| Compound | Symmetry | Case | Functional | Remark | Result |
|---|---|---|---|---|---|
| Cu3Au-type ScPt3 | - | structure optimized with r2SCAN | PBEsol + Boltzmann transport with a constant mean free path | the same calculation in r2SCAN missed its lab check | apparent carrier density from the size of the mean Hall coefficient at 295 K 2.29 ×10²² cm⁻³; Hall mobility at 295 K per nm of mean free path 2.65 cm²/(V s) |
| Si(001)-(2×1):H at an in-plane strain of +1.5% | - | neutral Ge atom on Si's site, 2.44 nm² slab cell | r²SCAN+rVV10 | - | mean length of the Ge atom's bonds to the host (in the sixth atomic layer) 2.40 Å; mean length of the Ge atom's bonds to the host (in the ninth atomic layer) 2.40 Å |
| gas-phase ion-pair formation e⁻ + SbHMe2 → SbMe2⁺ + H⁻ + e⁻ | - | - | B2GP-PLYP-D3(BJ)//ωB97X-D3(BJ) | not checked against measurements | thermochemical threshold energy at 0 K 9.69 eV |
| gas-phase dissociative ionization e⁻ + InMe2(O2CH) → InMe(O2CH) + CH3⁺ + 2 e⁻ | - | - | PBE0-D3(BJ)//ωB97X-D3(BJ) | not checked against measurements | thermochemical threshold energy at 0 K 12.67 eV |
| fragmentation of adsorbed RuH(PF3)3 into RuH(PF3)2 and PF3 adspecies on Al-terminated RuAl(100) | - | - | harmonic transition-state theory on RPBE//rev-vdW-DF2 | only an estimate, as no saddle converged | log10 of the forward rate constant in s⁻¹ (200 °C) 6.3; log10 of the forward rate constant in s⁻¹ (300 °C) 7.5; log10 of the forward rate constant in s⁻¹ (400 °C) 8.4 |
| orthorhombic CaPtGe2 | Immm | r2SCAN-relaxed structure, a < b < c | HSE06 + Boltzmann transport with a constant mean free path | not checked against measurements | transverse orbital magnetoresistance Δρ/ρ (averaged over three axes, with field times mean free path at 100 T nm) 2.2 %; transverse orbital magnetoresistance Δρ/ρ (averaged over three axes, with field times mean free path at 1000 T nm) 49 %; longitudinal orbital magnetoresistance Δρ/ρ (averaged over three axes, with field times mean free path at 100 T nm) 1.3 %; longitudinal orbital magnetoresistance Δρ/ρ (averaged over three axes, with field times mean free path at 1000 T nm) 27 % |
| amorphous SiO2 with a surface OH concentration of 4.1 × 10¹⁴ cm⁻² | - | etch step (*O)2Si(OH)2 + HF(g) → (*O)2SiF(OH) + H2O(g) (HF replacing OH), initial Si site coordination: 4 O at 1.60/1.63/1.64/1.64 Å, A_cell = 1.45 nm² | transition-state theory on rev-vdW-DF2//r²SCAN+rVV10 | r2SCAN+rVV10 missed its lab check on barriers; one patch of a glass that a learned potential made; one site of one small amorphous model; the surface is metastable, as it has a lower form | log10 of the rate of crossing the barrier in s⁻¹ (from the gas at 1 Torr, per free site, 25 °C) -1.9; log10 of the rate of crossing the barrier in s⁻¹ (from the gas at 1 Torr, per free site, 250 °C) -0.2; log10 of the rate of crossing the barrier in s⁻¹ (from the gas at 1 Torr, per free site, 600 °C) 0.8; log10 of the rate constant of crossing the barrier in s⁻¹ (from the adsorbed state, 25 °C) -1.1; log10 of the rate constant of crossing the barrier in s⁻¹ (from the adsorbed state, 250 °C) 4.4; log10 of the rate constant of crossing the barrier in s⁻¹ (from the adsorbed state, 600 °C) 7.3 |
| α-Al2O3(0001), hydroxylated, 15.3 bridging OH groups/nm² | - | reaction O-H* + Mo(NtBu)2(NMe2)2 → O-Mo(NtBu)2(NMe2)* + HNMe2 (first ligand exchange), 1.37 nm² slab cell | rev-vdW-DF2//r²SCAN+rVV10 | r2SCAN+rVV10 missed its lab check on barriers; other bonds change too | reverse barrier (from the adsorbed products) 0.40 eV |